Calculated properties

We ran PET-OMAD-S (machine-learned potential) on CsInBr₂ in R-3m and found that its isotropic shear modulus μ (Hill approximation) is 6.09 GPa, its Young's modulus (Voigt–Reuss–Hill average) is 16.26 GPa, its second-order elastic constant C11 is 25.08 GPa, its second-order elastic constant C12 is 12.36 GPa, its second-order elastic constant C13 is 13.69 GPa and its second-order elastic constant C33 is 18.94 GPa.
When rhombohedral BiAlO₃ is calculated with r²SCAN, the isotropic shear modulus μ (Hill approximation) is 77.61 GPa, the Young's modulus (Voigt–Reuss–Hill average) is 196.4 GPa, the second-order elastic constant C11 is 318.3 GPa, the second-order elastic constant C12 is 115.8 GPa and the second-order elastic constant C13 is 41.99 GPa.
We ran HSE06 on ZnYSn₂ in P4/mmm and found that its isotropic shear modulus μ (Hill approximation) is 23.06 GPa, its Young's modulus (Voigt–Reuss–Hill average) is 61.87 GPa, its second-order elastic constant C11 is 87.92 GPa, its second-order elastic constant C12 is 60.68 GPa, its second-order elastic constant C13 is 46.87 GPa and its second-order elastic constant C33 is 100.7 GPa.
When MgCdHg₃Te₅ in R3m is calculated with PBEsol, the isotropic shear modulus μ (Hill approximation) is 13.25 GPa, the Young's modulus (Voigt–Reuss–Hill average) is 35.83 GPa, the second-order elastic constant C11 is 63.11 GPa, the second-order elastic constant C12 is 32.36 GPa, the second-order elastic constant C13 is 27.17 GPa and the second-order elastic constant C33 is 63.95 GPa.
When In₇N₂P₄As in R3m is calculated with PBEsol, the isotropic shear modulus μ (Hill approximation) is 29.15 GPa, the Young's modulus (Voigt–Reuss–Hill average) is 77.14 GPa, the second-order elastic constant C11 is 112.7 GPa, the second-order elastic constant C12 is 51.22 GPa, the second-order elastic constant C13 is 46.93 GPa and the second-order elastic constant C33 is 141.8 GPa.
When CoNiAg₄ in P4/mmm is calculated with MACE-MPA-0 (machine-learned potential), the isotropic shear modulus μ (Hill approximation) is 38.99 GPa, the Young's modulus (Voigt–Reuss–Hill average) is 104.2 GPa, the second-order elastic constant C11 is 184.5 GPa, the second-order elastic constant C12 is 55.28 GPa, the second-order elastic constant C13 is 89.83 GPa and the second-order elastic constant C33 is 120.4 GPa.
When PtTe2 in P-3m1 is calculated with PET-OMAD-S (machine-learned potential), the isotropic shear modulus μ (Hill approximation) is 23.65 GPa, the Young's modulus (Voigt–Reuss–Hill average) is 63.03 GPa, the second-order elastic constant C11 is 149.9 GPa, the second-order elastic constant C12 is 54.10 GPa, the second-order elastic constant C13 is 51.48 GPa and the second-order elastic constant C33 is 51.48 GPa.
When Cd₂SiGePSbAs₂ in P1 is calculated with PBEsol, the isotropic shear modulus μ (Hill approximation) is 29.45 GPa, the Young's modulus (Voigt–Reuss–Hill average) is 76.32 GPa, the largest normal-mode wavenumber at the simulation cell's Brillouin-zone center is 433.8 cm⁻¹, the ΔH_mix relative to Cd₂Si₂PSbAs₂ (C2) and Cd₂Ge₂PSbAs₂ (C2) is -0.237 meV per atom, the ν_VRH is 0.296 and the longitudinal sound speed in the polycrystalline material is 4.405 km/s.
When W₇Ir in C2/m is calculated with SevenNet-0 (machine-learned potential), the isotropic shear modulus μ (Hill approximation) is 39.92 GPa, the Young's modulus (Voigt–Reuss–Hill average) is 115.0 GPa, the ν_VRH is 0.440, the longitudinal sound speed in the polycrystalline material is 4.421 km/s, the polycrystalline shear wave velocity is 1.443 km/s and the Debye temperature from elastic wave velocities is 194.0 K.
When Sr₃NF₃ in Pm-3m is calculated with PET-OMAD-S (machine-learned potential), the isotropic shear modulus μ (Hill approximation) is 48.31 GPa, the Young's modulus (Voigt–Reuss–Hill average) is 116.6 GPa, the second-order elastic constant C11 is 148.4 GPa, the second-order elastic constant C12 is 25.11 GPa, the second-order elastic constant C44 is 41.01 GPa and the ν_VRH is 0.206.
When Cs₂Rb₂AuI₂Cl in P2/m is calculated with SevenNet-l3i5+D3(BJ) (machine-learned potential), the isotropic shear modulus μ (Hill approximation) is 4.33 GPa, the Young's modulus (Voigt–Reuss–Hill average) is 11.63 GPa, the largest normal-mode wavenumber at the simulation cell's Brillouin-zone center is 118.1 cm⁻¹, the ΔH_mix relative to Rb₄AuI₂Cl (P2/m) and Cs₄AuI₂Cl (P2/m) is 7.512 meV per atom, the ν_VRH is 0.342 and the longitudinal sound speed in the polycrystalline material is 2.100 km/s.
When AgRh₂Si in P4/mmm is calculated with MACE-MPA-0 (machine-learned potential), the isotropic shear modulus μ (Hill approximation) is 57.57 GPa, the Young's modulus (Voigt–Reuss–Hill average) is 153.0 GPa, the second-order elastic constant C11 is 276.9 GPa, the second-order elastic constant C12 is 107.9 GPa, the second-order elastic constant C13 is 109.3 GPa and the second-order elastic constant C33 is 171.8 GPa.
When Ba₂AuO₂F in R-3m is calculated with PET-OMAD-S (machine-learned potential), the isotropic shear modulus μ (Hill approximation) is 9.55 GPa, the Young's modulus (Voigt–Reuss–Hill average) is 26.78 GPa, the second-order elastic constant C11 is 75.41 GPa, the second-order elastic constant C12 is 54.21 GPa, the second-order elastic constant C13 is 38.59 GPa and the second-order elastic constant C33 is 40.71 GPa.
When Ta₂Nb₃CN₄ in P3m1 is calculated with MACE-MPA-0 (machine-learned potential), the isotropic shear modulus μ (Hill approximation) is 136.0 GPa, the Young's modulus (Voigt–Reuss–Hill average) is 362.0 GPa, the second-order elastic constant C11 is 587.6 GPa, the second-order elastic constant C12 is 264.5 GPa, the second-order elastic constant C13 is 215.9 GPa and the second-order elastic constant C33 is 643.9 GPa.
When In₂SSe₂ in Cm is calculated with PET-OMAD-S (machine-learned potential), the isotropic shear modulus μ (Hill approximation) is 12.99 GPa, the Young's modulus (Voigt–Reuss–Hill average) is 32.79 GPa, the ν_VRH is 0.262, the longitudinal sound speed in the polycrystalline material is 2.826 km/s, the polycrystalline shear wave velocity is 1.605 km/s and the Debye temperature from elastic wave velocities is 175.7 K.
We ran PET-OMat-S (machine-learned potential) on TaAgCo₄ in F-43m and found that its isotropic shear modulus μ (Hill approximation) is 73.53 GPa, its Young's modulus (Voigt–Reuss–Hill average) is 194.0 GPa, its second-order elastic constant C11 is 263.8 GPa, its second-order elastic constant C12 is 136.0 GPa, its second-order elastic constant C44 is 80.78 GPa and its ν_VRH is 0.319.
When L12-ordered AgCu₃ is calculated with EAM (force field), the isotropic shear modulus μ (Hill approximation) is 20.07 GPa, the Young's modulus (Voigt–Reuss–Hill average) is 56.66 GPa, the second-order elastic constant C11 is 116.1 GPa, the second-order elastic constant C12 is 102.9 GPa, the second-order elastic constant C44 is 40.37 GPa and the ν_VRH is 0.412.
When CuAl₃ in Pm-3n is calculated with PET-OMAD-S (machine-learned potential), the isotropic shear modulus μ (Hill approximation) is 18.39 GPa, the Young's modulus (Voigt–Reuss–Hill average) is 51.48 GPa, the second-order elastic constant C11 is 147.8 GPa, the second-order elastic constant C12 is 54.60 GPa, the second-order elastic constant C44 is 8.71 GPa and the ν_VRH is 0.400.
We ran PET-OMat-S (machine-learned potential) on RhPtNi₂Cu₄ in Fmm2 and found that its isotropic shear modulus μ (Hill approximation) is 63.43 GPa, its Young's modulus (Voigt–Reuss–Hill average) is 169.9 GPa, its largest normal-mode wavenumber at the simulation cell's Brillouin-zone center is 252.1 cm⁻¹, its ΔH_mix relative to PtNiCu₂ (Pmm2) and RhNiCu₂ (Pmm2) is 0.841 meV per atom, its ν_VRH is 0.339 and its longitudinal sound speed in the polycrystalline material is 4.827 km/s.
We ran MACE-MPA-0 (machine-learned potential) on Hf₂GaN in R3m and found that its isotropic shear modulus μ (Hill approximation) is 76.74 GPa, its Young's modulus (Voigt–Reuss–Hill average) is 194.9 GPa, its second-order elastic constant C11 is 229.9 GPa, its second-order elastic constant C12 is 81.71 GPa, its second-order elastic constant C13 is 101.6 GPa and its second-order elastic constant C33 is 244.1 GPa.
When ScAuAg in I4mm is calculated with PET-OMat-S (machine-learned potential), the isotropic shear modulus μ (Hill approximation) is 42.63 GPa, the Young's modulus (Voigt–Reuss–Hill average) is 112.1 GPa, the second-order elastic constant C11 is 124.3 GPa, the second-order elastic constant C12 is 93.13 GPa, the second-order elastic constant C13 is 72.95 GPa and the second-order elastic constant C33 is 185.0 GPa.
We ran MACE-MPA-0 (machine-learned potential) on Ba₂ErPO₆ in Fm-3m and found that its isotropic shear modulus μ (Hill approximation) is 84.42 GPa, its Young's modulus (Voigt–Reuss–Hill average) is 208.8 GPa, its second-order elastic constant C11 is 237.0 GPa, its second-order elastic constant C12 is 79.93 GPa, its second-order elastic constant C44 is 88.59 GPa and its ν_VRH is 0.237.
When BaRh₂Sn₂ in I4/mmm is calculated with SevenNet-l3i5 (machine-learned potential), the isotropic shear modulus μ (Hill approximation) is 12.65 GPa, the Young's modulus (Voigt–Reuss–Hill average) is 35.18 GPa, the second-order elastic constant C11 is 88.27 GPa, the second-order elastic constant C12 is 35.82 GPa, the second-order elastic constant C13 is 47.64 GPa and the second-order elastic constant C33 is 54.72 GPa.
When TaWIr₁₀ in C2/m is calculated with SevenNet-0 (machine-learned potential), the isotropic shear modulus μ (Hill approximation) is 79.23 GPa, the Young's modulus (Voigt–Reuss–Hill average) is 219.9 GPa, the ν_VRH is 0.388, the longitudinal sound speed in the polycrystalline material is 4.516 km/s, the polycrystalline shear wave velocity is 1.933 km/s and the Debye temperature from elastic wave velocities is 264.2 K.
When InAl₅P₆ in C222 is calculated with PET-OMat-S+D3(BJ) (machine-learned potential), the isotropic shear modulus μ (Hill approximation) is 44.00 GPa, the Young's modulus (Voigt–Reuss–Hill average) is 112.3 GPa, the ν_VRH is 0.276, the Vickers hardness (empirical model) is 6.644 GPa, the longitudinal sound speed in the polycrystalline material is 7.040 km/s and the polycrystalline shear wave velocity is 3.917 km/s.
We ran PET-MAD-S 1.6 (machine-learned potential) on Sc₃ZnAlIn in I4/mmm and found that its isotropic shear modulus μ (Hill approximation) is 35.86 GPa, its Young's modulus (Voigt–Reuss–Hill average) is 92.40 GPa, its largest normal-mode wavenumber at the simulation cell's Brillouin-zone center is 274.9 cm⁻¹, its ΔH_mix relative to Sc₃ZnAl₂ (P4/mmm) and Sc₃ZnIn₂ (P4/mmm) is 8.768 meV per atom, its ν_VRH is 0.288 and its longitudinal sound speed in the polycrystalline material is 5.063 km/s.
We ran SevenNet-0 (machine-learned potential) on Sr2IrO3 in Immm and found that its isotropic shear modulus μ (Hill approximation) is 40.50 GPa, its Young's modulus (Voigt–Reuss–Hill average) is 106.7 GPa, its ν_VRH is 0.318, its longitudinal sound speed in the polycrystalline material is 4.531 km/s, its polycrystalline shear wave velocity is 2.342 km/s and its Debye temperature from elastic wave velocities is 312.6 K.
When Sr₂Bi₂O₂S₃ in C2/m is calculated with MACE-MPA-0 (machine-learned potential), the isotropic shear modulus μ (Hill approximation) is 15.28 GPa, the Young's modulus (Voigt–Reuss–Hill average) is 40.15 GPa, the ν_VRH is 0.314, the longitudinal sound speed in the polycrystalline material is 3.162 km/s, the polycrystalline shear wave velocity is 1.647 km/s and the Debye temperature from elastic wave velocities is 191.2 K.
When CaY₂Zn₂Au in I4mm is calculated with MACE-MPA-0 (machine-learned potential), the isotropic shear modulus μ (Hill approximation) is 27.55 GPa, the Young's modulus (Voigt–Reuss–Hill average) is 69.55 GPa, the second-order elastic constant C11 is 90.84 GPa, the second-order elastic constant C12 is 23.96 GPa, the second-order elastic constant C13 is 32.10 GPa and the second-order elastic constant C33 is 81.23 GPa.
When Mo₃P in Pm-3n is calculated with PBEsol, the isotropic shear modulus μ (Hill approximation) is 100.6 GPa, the Young's modulus (Voigt–Reuss–Hill average) is 268.6 GPa, the second-order elastic constant C11 is 436.7 GPa, the second-order elastic constant C12 is 188.6 GPa, the second-order elastic constant C44 is 87.41 GPa and the ν_VRH is 0.335.
When Sc₄NbTe₄ in C2/m is calculated with PET-MAD-S 1.6 (machine-learned potential), the isotropic shear modulus μ (Hill approximation) is 26.79 GPa, the Young's modulus (Voigt–Reuss–Hill average) is 68.70 GPa, the ν_VRH is 0.282, the longitudinal sound speed in the polycrystalline material is 3.980 km/s, the polycrystalline shear wave velocity is 2.193 km/s and the Debye temperature from elastic wave velocities is 245.8 K.
We ran PET-OMAD-S (machine-learned potential) on Ca₅STe₄ in I-4m2 (remark: doubtful: the cell is unstable against strain in DFT) and found that its isotropic shear modulus μ (Hill approximation) is 6.54 GPa, its Young's modulus (Voigt–Reuss–Hill average) is 18.07 GPa, its second-order elastic constant C11 is 50.55 GPa, its second-order elastic constant C12 is 38.52 GPa, its second-order elastic constant C13 is 20.47 GPa and its second-order elastic constant C33 is 20.04 GPa.